{"formula": "Ag1 F6 Ni1 Sc1", "sg": "P3̄1c, trigonal", "xc": "r2SCAN+U", "Curie Weiss temperature [K]": -0.45}
{"formula": "Gd5 Ge3 O1", "sg": "P6₃/mcm, hexagonal", "xc": "r²SCAN", "log moment slope with log volume": 0.01, "hydrostatic bulk modulus [GPa]": 84.8}
{"formula": "Cl6 Nb1 Rb2 Tl1", "sg": "I4/m, tetragonal", "xc": "r2SCAN+rVV10", "electron mass (in the ab plane) [m_e]": 2.9}
{"formula": "YCuSeS", "sg": "P3m1", "xc": "r²SCAN", "bulk over shear modulus": 2.27, "longitudinal sound speed [km/s]": 4.84, "transverse sound speed [km/s]": 2.55, "mean sound speed [km/s]": 2.85, "Debye temperature [K]": 304, "minimum lattice thermal conductivity [W/(m K)]": 0.71}
{"formula": "Au4 In2 Pd1", "sg": "Cmmm, orthorhombic", "xc": "r²SCAN", "interband ε2 (3 eV)": 9.3, "interband ε2 (5 eV)": 4.9}
{"formula": "Tl2SrCaCl6", "sg": "R3", "xc": "r2SCAN+rVV10 shifted to the HSE06 gap", "refractive index at long wavelengths": 1.80, "electronic permittivity": 3.23, "refractive index at 589 nm": 1.83, "birefringence at long wavelengths": 0.025, "birefringence at 589 nm": 0.027, "Abbe number": 30}
{"formula": "LaMgCu2Zn", "sg": "I-4m2", "xc": "r²SCAN", "electrons per atom (filled shells, La 5d)": 2.6, "band centre from the Fermi level (filled shells, La 5d) [eV]": -2.07, "electrons per atom (filled shells, La 4f)": 0.2, "band centre from the Fermi level (filled shells, La 4f) [eV]": -1.66, "electrons per atom (filled shells, Cu 3d)": 9.8, "band centre from the Fermi level (filled shells, Cu 3d) [eV]": -3.22}
{"formula": "LaPd2Si3", "sg": "I4/mmm", "xc": "r²SCAN", "plasma frequency [eV]": 4.19, "rms Fermi velocity [×10⁵ m/s]": 5.16, "resistivity times mean free path [×10⁻¹⁶ Ω m²]": 15.2, "lowest plasma frequency [eV]": 2.59, "highest plasma frequency [eV]": 4.80, "resistivity times mean free path along best axis [×10⁻¹⁶ Ω m²]": 11.8}
{"formula": "Ir1 Pd1 Zr4", "sg": "Cmmm, orthorhombic", "xc": "r²SCAN", "elastic constant (C11) [GPa]": 222, "elastic constant (C12) [GPa]": 114, "elastic constant (C13) [GPa]": 110, "elastic constant (C22) [GPa]": 179, "elastic constant (C23) [GPa]": 113, "elastic constant (C33) [GPa]": 226}
{"formula": "C₆H₁₅N₃O₇", "sg": "P2₁, monoclinic", "xc": "r2SCAN+rVV10 shifted to the HSE06 gap", "refractive index at 589 nm (at 8° from a)": 1.51, "refractive index at 589 nm (along b)": 1.62, "refractive index at 589 nm (nearly perpendicular to the ab plane)": 1.62}
{"formula": "Mn8 Sc3 Ta1", "sg": "P1, triclinic", "xc": "r²SCAN", "net spin moment (with spin-orbit coupling) [μB per formula unit]": 0.18}
{"formula": "Bi1 F1 O1", "sg": "P2₁/c, monoclinic", "expt.": "Bi1 F1 O1 (P4/nmm): band gap = 3.4 eV, band gap = 3.64 eV", "xc": "HSE06", "theoretical least direct gap [eV]": 4.45, "theoretical band gap with spin-orbit coupling [eV]": 3.90, "theoretical least direct gap with spin-orbit coupling [eV]": 3.96}